According to r²SCAN, PaHfTc$_{2}$ in #225 has an E$_{f}$ of -0.38 eV atom⁻¹.

According to r²SCAN, Sr$_{2}$AgAuGe$_{2}$ in #187 has an E$_{f}$ of -0.60 eV atom⁻¹.

According to r²SCAN, LaRu2GeAs in I4mm has an E$_{f}$ of -0.83 eV atom⁻¹.

According to GGA-PBEsol, Sr2Hf(CN2)4 in Pmna has an E$_{f}$ of -0.73 eV atom⁻¹.

At the HSE level, Li$_{5}$CdO$_{3}$ in #13 shows an E$_{f}$ of -1.65 eV atom⁻¹.

According to r²SCAN, LiPbSCl in #123 has an E$_{f}$ of -1.21 eV atom⁻¹.

At the r²SCAN level, lithium antimonate (LiSbO$_{3}$) in #161 shows an E$_{f}$ of -1.83 eV atom⁻¹.

According to r²SCAN, Bi$_{2}$SnTe$_{2}$F in #164 has an E$_{f}$ of -0.64 eV atom⁻¹.

According to r²SCAN, NiSi$_{3}$P$_{4}$ in #121 has an E$_{f}$ of -0.30 eV atom⁻¹.

At the vdW-DF3-opt2 level, BiCdSe$_{2}$I in #12 shows an E$_{f}$ of -0.47 eV atom⁻¹.

At the r²SCAN level, Na3AsS4 in I-43m shows an E$_{f}$ of -0.92 eV atom⁻¹.

At the GGA-PBEsol level, NaIn$_{2}$ in #63 shows an E$_{f}$ of -0.11 eV atom⁻¹.